gaseous GeH2(thf), name: dihydrido(tetrahydrofuran)germanium by binary-encounter-Bethe (BEB) theory on G0W0 levels//ωB97X-D3(BJ) (remark: not checked against measurements) -> electron energy at the peak of the ionization cross section 68 eV
anatase TiO<sub>2</sub> co-doped with 1 B and 1 Ta on Ti sites per 16 formula units, lowest-energy configuration found, zero stress, space group P1, axes of the ideal anatase cell with a ≤ b by GGA-PBEsol (remark: not checked against measurements; includes local shifts around the defects) -> mean polar displacement of Ti along a 0.010 Å, mean polar displacement of Ti along b 0.007 Å, mean polar displacement of Ti along c 0.004 Å
the gas-phase protolysis TaBr5 + H2O2 → Ta(OOH)Br4 + HBr by r2SCAN-D4//ωB97X-D3(BJ) (remark: the same calculation in ωB97M-V missed its lab check on transition metals' reaction enthalpies) -> reaction enthalpy at 298 K -31.7 kJ/mol
solid C10H14GeN2 (SMILES CC(C)(C)[N]1[Ge][NH]c2ccccc21), molecular solid, space group: P-1, formula units per primitive cell: 16 by rev-vdW-DF2 -> mean Ge-N bond length 1.894 Å, shortest intermolecular Ge-Ge contact 3.73 Å, shortest intermolecular Ge-H contact 2.81 Å, shortest intermolecular C-H contact 2.30 Å
GaN (space group P63mc) doped with 1.2×10²¹ cm⁻³ Mn (2.78% of the Ga sublattice), without spin-orbit coupling, r2SCAN cell size and shape kept as before doping, periodically spaced neutral dopants, local point group 3m by r²SCAN (remark: not checked against measurements) -> computed band gap of the undoped host 2.327 eV
amorphous In-Ga-Zn-O (In:Ga:Zn = 2:1:3), O atom (bonded to 1 In and 3 Zn; 3.49 Å from the defect) at interstitial H (charge +1; as a hydroxyl; nearest metals In at 2.5 Å, Zn at 2.6 Å, In at 2.6 Å, Zn at 2.7 Å and Zn at 2.8 Å) by r²SCAN (remark: such values missed their lab check; a learned potential made the glass) -> quadrupole coupling C_Q of ¹⁷O 2.24 MHz, field-gradient asymmetry η 0.09
Sn at the Σ5 (310)[001] symmetric tilt grain boundary in fcc Ir, 1.07 solute atoms per nm² by r²SCAN (remark: this method missed its lab check) -> segregation energy from its most stable site in bulk Ir (negative if bound) (most stable site) -1.11 eV
gaseous ClO, name: chlorine monoxide by binary-encounter-Bethe (BEB) theory on G0W0 levels//ωB97X-D3(BJ) (remark: not checked against measurements) -> electron energy at the peak of the ionization cross section 85 eV
vapor-phase ligand metathesis of W(CH<sub>3</sub>)F<sub>5</sub> with Al(CH<sub>3</sub>)<sub>3</sub> giving W(CH<sub>3</sub>)<sub>2</sub>F<sub>4</sub> and Al(CH<sub>3</sub>)<sub>2</sub>F by ωB97X-D3(BJ) -> reaction entropy at 298 K and 1 bar -5.9 J/(mol K), zero-point contribution to the reaction enthalpy 5.6 kJ/mol
anatase TiO2 (I41/amd), Cr on Ti's site, charge -1, spin 3/2, about D2d symmetry, nucleus: Ti with 6 O at 1.90 to 2.01 Å, 3.01 Å from the atom with the most spin, mean of 4 alike by HSE -> net spin on the atom (in its Voronoi cell) 0.007 electrons, net s spin on the atom (in its PAW sphere) 0.001 electrons, net d spin on the atom (in its PAW sphere) 0.007 electrons
tungsten (W) (Pm-3n), I trapped at a vacancy, energetically favoured W site, I bonded to 14 W, with vacancy creation, I2 gas as I source by r²SCAN (remark: not checked against measurements) -> solution energy (without zero-point energy) 5.17 eV, solution energy (with zero-point energy) 5.19 eV
amorphous In-Ga-Zn-O (In:Ga:Zn = 3:1:1), O atom (neighbours Ga at 1.90 Å (which has 4 O), In at 2.15 Å (5 O), In at 2.32 Å (6 O), In at 2.32 Å (6 O); 2.04 Å from the defect) at an O vacancy (charge +2; the missing O was bonded to 2 In and 1 Ga; nearest metals Ga at 1.8 Å, In at 2.0 Å, In at 2.5 Å, In at 3.4 Å and Zn at 3.5 Å), spectral broadening 1 eV, measured ZnO peak used as the energy calibration standard by r2SCAN with half a core hole (remark: such values missed their lab check; a learned potential made the glass; includes a lasting rearrangement of the glass) -> onset of the O K-edge absorption (where the cross-section reaches 0.25 Mb) 531.76 eV, centroid of the O K-edge absorption (over 528 to 548 eV) 538.48 eV, peak energy of the O K-edge absorption (1st of 3 peaks) 534.1 eV, peak energy of the O K-edge absorption (2nd of 3 peaks) 536.6 eV, peak energy of the O K-edge absorption (3rd of 3 peaks) 538.8 eV